Computed values

crystal, space group, system, theory, remark, result
clean (0001) facet of α-phase Al2O3, -, "ordered monolayer of the thiol C2H6S (R-SH → RS* + H*, R = ethyl, H* on a surface anion), 2.56 molecules per nm², 1 per cell", BEEF-vdW on rev-vdW-DF2 geometries, this kind of calculation missed its lab check; such changes were mostly too negative, coating-induced vacuum level shift without band bending 1.34 eV
amorphous InGaZnO4 of low density (4.75 g/cm³), -, "O atom (bonded to 2 In and 1 Zn at 1.89 to 2.11 Å), defect-free, quenched sample 5", LAK on r²SCAN geometries, such values missed their lab check; a learned potential made the glass, ¹⁷O QCC (C_Q) 4.92 MHz
4H-SiC, P63mc, "vacancy of C next to interstitial H, 4H polytype, charge +1, on the C site with 4 Si at 1.89 Å", r2SCAN, -, "Bader charge on a single Si atom at 1.8 Å from the defect centre, the lower of 2 distinct values there 2.56 e; Si QTAIM charge (single atom, 1.8 Å from the defect centre, higher-valued of 2 site types there) 2.66 e; avg. Bader charge (2 Si sites, 2.2 Å from defect center) 2.00 e; avg. Bader charge (4 C sites, 2.8 Å from defect center) -2.72 e; avg. Bader charge (3 C sites, 3.0 Å from defect center) -2.67 e; Bader charge on a single C atom at 3.1 Å from the defect centre -2.68 e"
O3 on clean monoclinic ZrO2(-111), -, "coverage 0.75 per nm², intact", RPBE-D3//r²SCAN+rVV10, -, binding energy to the surface (negative if bound) -0.24 eV
a-In2O3, -, "O atom (bonded to 3 In; 2.02 Å from the defect) at an O vacancy holding two H (charge +2; as one H on metal and a hydroxyl; the missing O was bonded to 4 In; nearest metals In at 2.0 Å, In at 2.1 Å, In at 2.7 Å, In at 2.8 Å and In at 3.8 Å)", HSE06 on r²SCAN geometries, such values missed their lab check; a learned potential made the glass, ¹⁷O QCC (C_Q) 5.12 MHz
reaction Ir(acac)(CO)2* → Ir(CH3C(O)CHC(CH2)O)(CO)2* + H* on Si-terminated IrSi(011) (axes b < a < c), -, acac: acetylacetonate, harmonic transition-state theory on optB88-vdW//rev-vdW-DF2, the same calculation in rev-vdW-DF2 missed its lab check on barriers; a bond is so stretched that an adsorbate may be little more than its pieces, log10 of the reverse reaction rate per site in s⁻¹ at unit coverages and 300 °C 6.0
O(2×1)/Mo(110) with threefold-hollow adsorption at θ_O = 0.5, -, "F atom (bonded to H, and to Mo of the surface; donating an H bond to O) of intact adsorbed HF, coverage 0.89 per nm²", r²SCAN ΔSCF on r²SCAN+rVV10 geometries, "not checked against measurements; at best metastable, as a reacted form is lower", "F 1s XPS chemical shift referenced to F bonded to H in the free HF molecule after addition of the adsorbate-free surface's work function -3.13 eV; initial-state term of ΔE_B(F 1s) relative to F attached to H in HF gas, after adding the work function Φ of the adsorbate-free surface 0.98 eV; final-state effect on the F 1s core-electron binding energy shift from F bonded to H in gaseous HF, with energy scales aligned by adding the adsorbate-free surface's work function -4.11 eV"
adsorbed PF on silicon-terminated MoSi2(10-11) (hexagonal polymorph), -, -, rev-vdW-DF2, this method missed its lab check, "formation energy (gas-phase references: HF, PH3, H2) -1.21 eV"
fragmentation of adsorbed SiI2N(CH3)2 into N(CH3)2 and SiI2 adspecies on Si-terminated NbSi2(10-12), -, -, r²SCAN+rVV10//rev-vdW-DF2, the same calculation in rev-vdW-DF2 missed its lab check, activation energy from the adsorbed reactant 0.54 eV
amorphous indium gallium zinc oxide with an atomic ratio of In:Ga:Zn = 2:2:1, -, "In atom (bonded to 6 O; 2.59 Å from the defect) at interstitial H (charge -1; as a hydroxyl; nearest metals In at 2.6 Å, In at 2.6 Å, In at 2.7 Å, Ga at 2.8 Å and In at 2.8 Å)", HSE06 on r²SCAN geometries, "such values missed their lab check, which had only other elements; a learned potential made the glass; it may ionize in a larger cell; metals trap two of the electrons, and in HSE06 such forms are almost never as stable as charge +1", ¹¹⁵In nuclear quadrupole coupling constant (C_Q) -109 MHz
breakdown of Rh(C2H4)(CO)2 already adsorbed on rhodium (111) into Rh(CO)2* and C2H4*, -, -, optB88-vdW//rev-vdW-DF2, this method puts whole depositions too far uphill, reaction energy with each species adsorbed separately 0.22 eV
"F/NH-terminated β-Si3N4(0001) (6.0 F/nm², 6.0 NH/nm²) after adsorption of 5.3 HF/nm²", -, 1.50 nm² cell, r²SCAN+rVV10, "a rebuilt layer, which a real surface needn't reach", "⟨q_Bader⟩ before modification, lifted surface Si bonded to 1 added F 3.27 e; average Bader charge after modification on lifted surface Si bonded to 1 added F 3.30 e; average length of the intact Si–N back bonds before surface modification (lifted surface Si bonded to 1 added F) 1.704 angstrom; ⟨d(Si–N)⟩ after modification (unbroken back bonds, lifted surface Si bound to 1 added F) 1.709 angstrom"
a-SiO2 with an OH site density of 4.1 sites/nm², -, "inhibitor layer of phenylphosphonic acid (bound by PhPO3H2 + OH* → PC6H6O3* + H2O), 1.45 nm² cell, 0.7 molecules per nm²", r²SCAN+rVV10, one patch of a glass that a learned potential made; the slab has a lower form, HOMO level of the slab relative to vacuum -6.94 eV; E_CBM − E_vac of the slab -1.92 eV
interstitial H in amorphous In-Zn oxide (In:Zn = 1:5), -, 150-atom sample no. 1, DD-PBE0, a learned potential made the glass; not checked against measurements, conduction band minimum minus the (+1/-1) transition level from the lowest formation energy over sites in each charge state (only the hydride included for -1) -0.69 eV; energy separation E_C − E_T for the +1/-1 transition between the lowest-energy sites of the two charge states -0.39 eV
gas-phase reaction TiCp2Me2 + HF → TiCpMe2F + CpH, -, -, ωB97M(2)//PBE0-D3(BJ), not checked against measurements, reaction enthalpy at 298 K -20.1 kJ/mol
amorphous indium-gallium oxide (1:2 In:Ga), -, "H atom (neighbours Ga at 1.63 Å (which has 3 O), In at 2.06 Å (5 O); nearest O at 2.64 and 2.65 Å) at an O vacancy holding one H (charge 0; as H on metal; the missing O was bonded to 2 In and 1 Ga; nearest metals Ga at 1.8 Å, In at 2.2 Å, In at 2.3 Å, Ga at 3.0 Å and Ga at 3.4 Å)", LAK on r²SCAN geometries, a learned potential made the glass; this form is never the stable one in HSE06, l = 0 component of the spin population in the atom's PAW augmentation sphere 0.015 electrons
HNMe2 adsorbed on amorphous HfO2 with 6.7 F per nm², -, "coverage 0.84 per nm², intact", ωB97M-V//r²SCAN+rVV10, "not checked against measurements; one small patch, and a learned potential made the glass; the surface is metastable, as it has a lower form; a bond of the surface opens", binding energy to the surface (negative if bound) -1.77 eV
"beryllium- and tin-codoped wurtzite AlN, with 16.7% and 16.7% of cation sites occupied, respectively", -, "stress-free, one quasi-random Al32Be8Sn8N48 cell", PBEsol, not checked against measurements, cell length a 3.133 angstrom; c 5.031 angstrom
amorphous indium gallium zinc oxide with an atomic ratio of In:Ga:Zn = 1:2:1, -, "In atom (bonded to 5 O at 2.10 to 2.22 Å), defect-free, quenched sample 2", HSE06 on r²SCAN geometries, "such values missed their lab check, which had only other elements; a learned potential made the glass", ¹¹⁵In nuclear quadrupole coupling constant (C_Q) -199 MHz
otherwise hydrogen-terminated Ge(110) surface, -, "reaction NH3(g) → NH2* + H* (dissociative adsorption) at two bonded surface atoms (bare Ge and bare Ge), 1.36 nm² cell", r²SCAN+rVV10, -, "zero-point energy correction to the activation energy from the adsorbed state -0.20 eV; zero-point correction to E_TS, with the separated reactants as the zero of energy -0.07 eV; zero-point energy correction to the adsorption energy before reaction 0.13 eV; ZPE contribution to the overall reaction energy, from the separated reactants to the product -0.03 eV"
gaseous FeCp, -, name: (cyclopentadienyl)iron, PBE0-D3(BJ)//ωB97X-D3(BJ), a ground state's spin is unsure, ΔE_elec (quartet − sextet) 0.39 eV
the gas-phase dissociative ionization e⁻ + SiMe2(SMe) → SiMe(SMe)⁺ + CH3 + 2 e⁻, -, -, B2GP-PLYP-D3(BJ)//ωB97X-D3(BJ), not checked against measurements, thermochemical threshold at 0 K 9.98 eV
Si (elemental silicon), -, "C-S pair (C_i–S_Si), net spin 1 μB at charge +1 and 0 μB at charge 0", HISS, the same atoms are lower as another defect; such values missed their lab check, vertical emission energy for radiative electron capture at charge state +1 0.92 eV; vertical optical transition energy for electron ionization at q = 0 1.21 eV; vertical emission energy for recombination of a valence band hole with the defect in charge state 0 0.22 eV; optical ionization energy (vertical) for hole detrapping from charge +1 0.51 eV
clean ruthenium (0001) surface, -, "reaction AlEt3 → AlEt2* + Et* (AlEt3 = triethylaluminium) at a full inhibitor layer of (dimethylamino)trimethylsilane (bound by SiMe3(NMe2) → SiC5H14N* + ½ H2; 1.9 per nm²), 1.57 nm² cell", optB88-vdW//r²SCAN+rVV10, "not checked against measurements; the inhibitors move aside, over an unknown barrier", "reaction energy before product desorption, relative to the separated reactants -1.17 eV"
bare TiN(100) slab, -, "MoF6 adsorbed on a full inhibitor layer of butanal (bound by butanal → C4H7O* + ½ H2; 5.6 per nm²), less one molecule per cell,, 1.78 nm² cell", r²SCAN+rVV10, not checked against measurements, "molecular adsorption energy, E(surface + molecule) − E(surface) − E(molecule) -4.17 eV"
t-ZrO2:Mg (P42/nmc) with 3.12% Mg on the cation sublattice and 1.56% charge-compensating V_O on the O sublattice, -, "clamped to the polar phase's (111) plane at +1% biaxial strain, in its own lowest orientation, one quasi-random Zr31MgO63 cell", r²SCAN+rVV10, this method missed its lab check, "mean strain-clamped static permittivity, electronic plus ionic 50.3; static permittivity normal to the film at fixed strain, with its fourfold axis at about 55° to the film's normal 36.0; smallest principal component of the clamped static dielectric tensor 18.9; intermediate principal static κ at fixed strain 47.5; maximum principal value of the clamped static dielectric tensor (constant strain) 84.4"
reactant complex (RC) for MoOF4 + SiH3NHSiH3 → MoO(N(SiH3)2)F3 + HF in the gas phase, -, singlet; second reactant: a molecular model of an imide bridge; surface modeled: silicon nitride, ωB97X-D3(BJ), -, S − S(separated reactants) at 298 K and 1 bar -186.2 J/(mol K); sum of Hirshfeld atomic charges Σq over the fragment from reactant 1 -0.08 e
gas-phase dissociation SiCl(OMe)3 → Si(OMe)3 + Cl, -, -, r²SCAN-D4//ωB97X-D3(BJ), not checked against measurements, ΔE_diss(0 K) 5.03 eV
kingstonite (Rh3S4), "C2/m, No. 12", "r2SCAN structure, axes c < a < b", HSE06 + Boltzmann transport with a constant relaxation time, the same calculation in r2SCAN missed its lab check on Hall coefficients for a constant mean free path; the mean Hall coefficient's sign depends on the scattering that is assumed, "ordinary Hall coefficient R_0 in the weak-field limit at 295 K, averaged over directions (negative for electron-like carriers) -7.72 ×10⁻¹⁰ m³/C"
N2/HfN(100) with mixed Hf/N termination, -, -, detailed balance with unit sticking on r²SCAN+rVV10//rev-vdW-DF2, the same calculation in rev-vdW-DF2 missed its lab check on binding energies; the program warned about an electronic state, log10 of the desorption rate constant in s⁻¹ at 200 °C 7.1; log10 of the desorption rate constant in s⁻¹ at 300 °C 8.4; log10 of the desorption rate constant in s⁻¹ at 400 °C 9.3
free pair of neutral zinc and arsenic atoms, -, "lowest electronic state found, head-on collision, by centre-of-mass energy", scalar-relativistic r²SCAN, not checked against measurements, distance of closest approach at 1 eV 1.892 angstrom; distance of closest approach at 3 eV 1.728 angstrom; distance of closest approach at 10 eV 1.501 angstrom; distance of closest approach at 30 eV 1.262 angstrom; distance of closest approach at 100 eV 1.004 angstrom; distance of closest approach at 300 eV 0.797 angstrom
vapor-phase conversion of PtCl2(CO)2 and AlH3 into PtHCl(CO)2 and AlH2Cl by exchange of ligands, -, -, ωB97X-D3(BJ), -, entropy of reaction at 298 K and 1 bar 27.5 J/(mol K); ΣZPE(products) − ΣZPE(reactants) 6.8 kJ/mol